With HSE, we obtain for the point defect Os_Ge in rutile GeO₂ (charge 0, spin 1, about D2h symmetry, nucleus: O with 2 Ge at 1.86 to 1.89 Å and 1 Os at 1.97 Å, 1.97 Å from the atom with the most spin, mean of 4 alike) an isotropic ¹⁷O hyperfine coupling a of -3.04 MHz, an axial ¹⁷O hyperfine coupling b (A∥ = a + 2b) of -6.78 MHz, a quadrupole coupling eQVzz/h of ¹⁷O of 6.67 MHz, a field-gradient asymmetry η of 0.30, a net spin on the atom (in its Voronoi cell) of 0.079 electrons and a net s spin on the atom (in its PAW sphere) of 0.001 electrons.

With DD-PBE0 on HSE06 geometries, we obtain for Mg_Ga-Mg_Ga in beta-Ga₂O₃ (charge +1, spin 3/2, on the Ga site with 6 O at a mean 2.00 Å and the Ga site with 6 O at a mean 2.00 Å, about C1 symmetry, nucleus: O with 3 Ga at 1.89 to 2.01 Å, 4.05 Å from the atom with the most spin) an isotropic ¹⁷O hyperfine coupling a of -19.9 MHz, an axial ¹⁷O hyperfine coupling b (A∥ = a + 2b) of -16.2 MHz, a quadrupole coupling eQVzz/h of ¹⁷O of -0.72 MHz and a net spin on the atom (in its Voronoi cell) of 0.291 electrons.

Calculations on the point defect Agᵢ in α-Al₂O₃ (R3̄c) (charge 0, spin 1/2, about C3 symmetry, nucleus: O with 3 Al at 1.80 to 1.90 Å and 1 Ag at 2.22 Å, 2.46 Å from the atom with the most spin, mean of 3 alike) with PBEsol on HSE06 geometries (remark: this charge is never the stable one) yield an isotropic ¹⁷O hyperfine coupling a of -141 MHz, an axial ¹⁷O hyperfine coupling b (A∥ = a + 2b) of -14.5 MHz, a quadrupole coupling eQVzz/h of ¹⁷O of 1.90 MHz and a net spin on the atom (in its Voronoi cell) of 0.103 electrons.

With PBEsol on HSE06 geometries, we obtain for La_Hf-Zr_Hf in baddeleyite-type HfO₂ (charge +1, spin 1, about C1 symmetry, nucleus: O with 1 Zr at 2.09 Å, 2 Hf at 2.11 to 2.25 Å and 1 O at 2.29 Å, 2.29 Å from the atom with the most spin) an isotropic ¹⁷O hyperfine coupling a of -14.4 MHz, an axial ¹⁷O hyperfine coupling b (A∥ = a + 2b) of -27.6 MHz, a quadrupole coupling eQVzz/h of ¹⁷O of -5.39 MHz and a net spin on the atom (in its Voronoi cell) of 0.360 electrons.

With PBEsol on HSE06 geometries, we obtain for the point defect Zn_Hf in zircon-type HfSiO₄ (charge -1, spin 1/2, about Cs symmetry, nucleus: O with 1 Si at 1.63 Å and 2 Hf at 2.12 to 2.30 Å, 2.64 Å from the atom with the most spin, mean of 2 alike) (remark: this charge is never the stable one) an isotropic ¹⁷O hyperfine coupling a of -3.80 MHz, an axial ¹⁷O hyperfine coupling b (A∥ = a + 2b) of -8.55 MHz, a quadrupole coupling eQVzz/h of ¹⁷O of -2.38 MHz and a net spin on the atom (in its Voronoi cell) of 0.053 electrons.

With r²SCAN on HSE06 geometries, we obtain for Ga_Mg-V_Mg in periclase (MgO) (charge +1, spin 1, about C2v symmetry, nucleus: O with 6 Mg at 2.08 to 2.15 Å, 2.93 Å from the atom with the most spin, mean of 4 alike) (remark: in a test radical the isotropic part was over 25% off the all-electron value) an isotropic ¹⁷O hyperfine coupling a of -2.11 MHz and an axial ¹⁷O hyperfine coupling b (A∥ = a + 2b) of -3.25 MHz.

With PBEsol on HSE06 geometries, we obtain for the point defect Mo_Zn in B4 ZnO (charge +3, spin 1/2, about Cs symmetry, nucleus: O with 1 Mo at 1.79 Å and 2 Zn at 2.13 to 2.14 Å, 1.79 Å from the atom with the most spin) an isotropic ¹⁷O hyperfine coupling a of 1.88 MHz, an axial ¹⁷O hyperfine coupling b (A∥ = a + 2b) of 1.61 MHz, a quadrupole coupling eQVzz/h of ¹⁷O of -0.50 MHz and a net spin on the atom (in its Voronoi cell) of -0.003 electrons.

With r²SCAN on HSE06 geometries, we obtain for Cl on O's site next to La on Zr's site in monoclinic ZrO2 (P21/c) (charge -1, spin 1/2, on the O site with 3 Zr at a mean 2.09 Å, about C1 symmetry, nucleus: O with 4 Zr at 2.13 to 2.30 Å, 3.76 Å from the atom with the most spin) (remark: in a test radical the isotropic part was over 25% off the all-electron value) an isotropic ¹⁷O hyperfine coupling a of -2.42 MHz and an axial ¹⁷O hyperfine coupling b (A∥ = a + 2b) of -2.27 MHz.